Computed values

Compound & Space group & System & Functional & Remark & Result \\
\hline
WMnRu2 & Fm-3m & Hf substituting for W, 1 in 8 & PBEsol & - & cell length a 6.084 Å; avg. dopant–NN distance (8 neighbors) 2.687 Å; volume change per atom 0.758 % \\
SrNbO3 & R-3c & (11-20) surface, 8.5 Å film & HSE06 & doubtful: it includes the strain energy of another functional's geometry & specific surface energy 1.34 J m⁻² \\
Mg$_{2}$Sc$_{3}$Cu & P4/mmm & lithium incorporated on the magnesium sublattice, 1 out of 8 & PET-OMAD-S (machine-learned potential) & - & energy of substitution 0.49 eV \\
Hf2NbTe6 & - & neutral Te vacancy (next to 3 Hf) in a sheet, 27-atom cell & HISS & - & workfunction 4.87 eV \\
BaCaZnTe$_{3}$ & Cmcm & neutral tellurium vacancy (5-fold site), 36-atom supercell, referenced to the pure elements & r2SCAN+D3(BJ)-ATM+SOC & doubtful: it includes the strain energy of another functional's geometry & energy of formation 2.94 eV \\
Hf5TaC4N2 & P-3m1 & Zr substituting for Hf (site 3 of 3), 1 in 15 & HSE06 & - & mean density of states in a window of roughly ±0.4 eV centred on E$_{F}$ 0.152 states/eV per atom \\
Sc2RuSn & P4/mmm & - & LDA & doubtful & mean density of states in a window of roughly ±0.2 eV centred on E$_{F}$ 0.349 states/eV per atom \\
Nb4Ru4CN3 & I4mm & - & PBEsol & - & B$_{0}$ 307 GPa \\
Ba$_{2}$Pt$_{3}$CuGe$_{4}$ & P-4m2 & - & OFR2 & - & mean density of states in a window of roughly ±0.4 eV centred on E$_{F}$ 0.512 states/eV per atom \\
Pt3In2 & P63/mmc & Ca substituting for Pt, 1 in 24 & HSE06 & - & mean density of states in a window of roughly ±0.4 eV centred on E$_{F}$ 0.206 states/eV per atom \\
Mn3C2 & R-3c & (0001) surface, 4.4 Å film & r²SCAN & - & mean density of states in a window of roughly ±0.2 eV centred on E$_{F}$ 0.543 states/eV per atom; spin polarization near E$_{F}$ -90.30 %; largest local magnetic moment (spin contribution) 2.806 μ_B \\
Y$_{3}$CuO & Cmcm & neutral copper vacancy, 30-atom host supercell & PBEsol & - & mean density of states in a window of roughly ±0.4 eV centred on E$_{F}$ 0.812 states/eV per atom \\
Ir$_{4}$CuAl$_{5}$ & P4/mmm & - & HSE06 & doubtful: it includes the strain energy of another functional's geometry & ΔH$_{f}$ -0.98 eV atom⁻¹ \\
AgBO2 & C2/m & neutral Ag interstitial, 32-atom cell, from the pure elements & r2SCAN+D4 & - & energy of formation 2.24 eV \\
PdZnF$_{6}$ & R-3 & gallium incorporated on the zinc sublattice, 1 out of 4 & TM & - & net spin magnetization integrated over the cell 1 μ_B; largest local magnetic moment (spin contribution) 0.229 μ_B \\
SnP$_{2}$O$_{6}$F$_{2}$ & P-3 & sheet, 1L & r2SCAN+D3(BJ) & - & ΔH$_{f}$ -2.43 eV atom⁻¹ \\